Calculated properties

compound; functional; log₁₀(ρ_c in Ω·cm²)
In for Si in plane 1 (site 2, with 3 Co and 4 Si as neighbours) at a contact of amorphous Co0.50Si0.50 on Si, sample 1; a tunnelling model on HSE06 + spin-orbit coupling; -9.02
S-on-Si defect in atomic layer 2 (site 1, next to 4 Si atoms) of the Si/amorphous Ti0.50Si0.50 junction, sample 19; a tunnelling model on HSE06 + spin-orbit coupling; -9.31
Sb_i in the a-Ti0.50(Si,Ge)0.50 layer of a contact to Si0.5Ge0.5 (site 3, coordination 4 Ti + 3 Ge + 3 Si, sample 17); a tunnelling model on HSE06 + spin-orbit coupling; -8.81
B for Ge in plane 3 (site 3, with 2 Ge and 2 Si as neighbours) at a contact of amorphous Ti0.50(Si,Ge)0.50 on Si0.5Ge0.5, sample 1; a tunnelling model on HSE06 + spin-orbit coupling; -9.21